DFT results

Task: estimate the r2SCAN+D3(BJ) result for LiH3Si2O6 in Fdd2.
Answer: mean electronic relative permittivity 2.373 and long-wavelength refractive index (mean over directions) 1.540

Task: estimate the DFT-PBEsol result for SnGa2CaO6 in R-3.
Answer: mean electronic relative permittivity 3.623, long-wavelength refractive index (mean over directions) 1.903 and birefringence (extraordinary less ordinary index) -0.214

Q: What does DFT-PBEsol give for NbTaY6O14 in C2?
A: The mean electronic relative permittivity is 4.704 and the long-wavelength refractive index (mean over directions) is 2.169.

Task: estimate the HLE16 result for NaKCsP in P-3m1.
Answer: mean electronic relative permittivity 4.791 and long-wavelength refractive index (mean over directions) 2.189

Task: estimate the DFT-PBEsol result for RbCsO in R3m (remark: doubtful).
Answer: mean electronic relative permittivity 4.459 and long-wavelength refractive index (mean over directions) 2.112

Q: What does DFT-PBEsol give for SnCs2Cl4I2 in I4/mmm (remark: doubtful)?
A: The mean electronic relative permittivity is 3.665 and the long-wavelength refractive index (mean over directions) is 1.914.

Task: estimate the SOGGA result for Cd4STe3 in Pmn21 (remark: doubtful).
Answer: mean electronic relative permittivity 9.164 and long-wavelength refractive index (mean over directions) 3.027

Task: estimate the DFT-PBEsol result for TiZrSr2O6 in Fm-3m.
Answer: mean electronic relative permittivity 5.352, long-wavelength refractive index (mean over directions) 2.313 and birefringence (extraordinary less ordinary index) 0.000

Task: estimate the DFT-PBEsol result for Au2Ca3BaO4Cl2 in Pm.
Answer: mean electronic relative permittivity 4.175 and long-wavelength refractive index (mean over directions) 2.043

Task: estimate the DFT-PBEsol result for GaLuO3 in R-3c.
Answer: mean electronic relative permittivity 4.668, long-wavelength refractive index (mean over directions) 2.160 and birefringence (extraordinary less ordinary index) -0.068

Q: What does AK13 give for GaAlAgLiS4 in I-4?
A: The mean electronic relative permittivity is 4.299, the long-wavelength refractive index (mean over directions) is 2.074 and the birefringence (extraordinary less ordinary index) is 0.000.

Q: What does DFT-PBEsol give for aluminium arsenide?
A: The mean electronic relative permittivity is 9.545, the long-wavelength refractive index (mean over directions) is 3.090 and the birefringence (extraordinary less ordinary index) is 0.000.
In the lab, AlAs (F-43m) shows an electronic permittivity of 8.5 and a refractive index of 3.178 (zincblende, 300 K).

Q: What does PBEsol+D3(BJ) give for SrCF in C2/m?
A: The mean electronic relative permittivity is 2.859 and the long-wavelength refractive index (mean over directions) is 1.691.

Task: estimate the DFT-PBEsol result for GaAl5Si6P6 in Cm.
Answer: mean electronic relative permittivity 10.56 and long-wavelength refractive index (mean over directions) 3.249

Task: estimate the DFT-PBEsol result for Hg2Mg2SeS3 in Pm (remark: doubtful).
Answer: mean electronic relative permittivity 6.888 and long-wavelength refractive index (mean over directions) 2.624

Task: estimate the HLE16 result for Ir4As4Te3Se in R3 (remark: doubtful).
Answer: mean electronic relative permittivity 21.82 and long-wavelength refractive index (mean over directions) 4.671